DFT results

| Formula | Space group | Method | V/N [Å³ per atom] |
|---|---|---|---|
| CuMnNbS4 | Imma, orthorhombic | r²SCAN | 18.4 |
| Cm(NO3)(SO4)·3H2O | P21/m, monoclinic | r2SCAN+rVV10 | 9.8 |